A 2D sheet of CdGeSe₂ was studied in HSE06, where its theoretical band gap equals 0.69 eV.
Within r2SCAN, AgCu (P3m1) (ε_biax = -0.75% in the (112̄0) plane) is found to have a theoretical band gap of 0.00 eV.